DFT results

Compound	Space group	System	Method	Remark	Result
MoCaSiO5	C2/c	Bi_Si, 1/4 substitution	PBEsol	-	total spin moment ms of the cell 7 μ_B; largest single-site spin moment (m_max) 0.996 μ_B
LiNbO3-type TiZnO3	-	Re_Ti, 1/8 substitution	r2SCAN	-	total spin moment ms of the cell 3 μ_B
Sn3Sr5	Fmmm	Sb_Sn (8-fold site), 1/12 substitution	SCAN+rVV10	doubtful	total spin moment ms of the cell 0.257 μ_B; largest single-site spin moment (m_max) 0.029 μ_B
K4H2ClBr	P2/m	neutral F_i, 32-atom host supercell	PBEsol	-	total spin moment ms of the cell 1 μ_B
MoSSe	P3m1	As substituting for Se (site 1 of 3), 8.33% As	rev-vdW-DF2	doubtful: the moment doesn't fit the electron count, so bands are partly filled on this k-mesh	total spin moment ms of the cell 0.749 μ_B; largest single-site spin moment (m_max) 0.101 μ_B
ordered Ga0.4Al0.6N	Imm2	Cd_Ga, 1/10 substitution	LDA	doubtful: the moment doesn't fit the electron count, so bands are partly filled on this k-mesh	total spin moment ms of the cell 0.873 μ_B; largest single-site spin moment (m_max) 0.263 μ_B
RuCuAl	F-43m	Mo substituting for Ru, 6.25% Mo	PBEsol	doubtful: the moment doesn't fit the electron count, so bands are partly filled on this k-mesh	total spin moment ms of the cell 0.889 μ_B; largest single-site spin moment (m_max) 0.297 μ_B
Al8PAs3Sb4	R3m	Sn_Sb (site 1 of 4), x_Sn = 25%	HSE06	doubtful	total spin moment ms of the cell 0.000 μ_B; largest single-site spin moment (m_max) 0.000 μ_B
VZrF6	I4/mmm	neutral Vac_Zr, 32-atom host supercell	PBEsol	doubtful: the moment doesn't fit the electron count, so bands are partly filled on this k-mesh	total spin moment ms of the cell 1.464 μ_B; largest single-site spin moment (m_max) 2.032 μ_B
Fr2GeP2	Ibam	Nb_Ge, x_Nb = 25%	PBEsol	-	total spin moment ms of the cell 1 μ_B; largest single-site spin moment (m_max) 0.422 μ_B
ordered Mg0.5Cd0.5Te	R3m	Ag_Mg (site 1 of 2), 1/8 substitution	HSE06	doubtful	total spin moment ms of the cell 0.000 μ_B; largest single-site spin moment (m_max) 0.000 μ_B
thortveitite (Sc2Si2O7)	-	vanadium-on-Sc substitution, 1/8 substitution	r2SCAN	-	total spin moment ms of the cell 2 μ_B; largest single-site spin moment (m_max) 1.685 μ_B
cubic pyrochlore Nb2Ca2O7	-	K_Nb, 1/8 substitution	r2SCAN	-	total spin moment ms of the cell 4 μ_B; largest single-site spin moment (m_max) 0.549 μ_B
KFeCr2O8	C2/m	neutral Cr vacancy, 36-atom cell	r2SCAN+rVV10	not the ground state	total spin moment ms of the cell 15 μ_B; largest single-site spin moment (m_max) 3.976 μ_B
Y3Sc4N7	R-3m	neutral Y vacancy (site 2 of 2), 42-atom cell	r2SCAN	doubtful: the moment doesn't fit the electron count, so bands are partly filled on this k-mesh	total spin moment ms of the cell 2.176 μ_B; largest single-site spin moment (m_max) 0.295 μ_B
CuFeK2C6N6	P-1	neutral V_N (site 3 of 3), 32-atom host supercell	PBEsol	-	total spin moment ms of the cell 1 μ_B; largest single-site spin moment (m_max) 0.488 μ_B
In2YKCl6	R3	neutral V_In (site 2 of 2), 30-atom host supercell	LDA	-	total spin moment ms of the cell 1 μ_B; largest single-site spin moment (m_max) 0.359 μ_B
RuLaSbO6	P312	Bi_Ru, 1/6 substitution	vdW-DF2	-	total spin moment ms of the cell 11 μ_B; largest single-site spin moment (m_max) 1.621 μ_B
Zn2SiO4	I-42d	Cu substituting for Si, 1 in 4	BEEF-vdW	-	total spin moment ms of the cell 3 μ_B; largest single-site spin moment (m_max) 0.961 μ_B
SiBiTe3	-	Ge substituting for Bi in a sheet, 1 in 6	r2SCAN+rVV10	doubtful	total spin moment ms of the cell 0.495 μ_B; largest single-site spin moment (m_max) 0.055 μ_B
layered NbLiO2	-	Ni_Nb, 1/8 substitution	PBEsol	doubtful: the moment doesn't fit the electron count, so bands are partly filled on this k-mesh	total spin moment ms of the cell 1.626 μ_B; largest single-site spin moment (m_max) 0.949 μ_B
CsFeMo2O8	P-3	neutral Cs interstitial, 36-atom cell	r2SCAN+rVV10	not the ground state	total spin moment ms of the cell 14 μ_B; largest single-site spin moment (m_max) 3.908 μ_B
AlScO3 perovskite	Pnma	C_O (site 1 of 2), x_C = 8.33%	r2SCAN+D3(BJ)-ATM	-	total spin moment ms of the cell 2 μ_B; largest single-site spin moment (m_max) 1.060 μ_B
Ga3Al5P4As4	R3m	neutral Al vacancy (site 3 of 5), 48-atom cell	PBEsol	doubtful: the moment doesn't fit the electron count, so bands are partly filled on this k-mesh	total spin moment ms of the cell 1.358 μ_B; largest single-site spin moment (m_max) 0.198 μ_B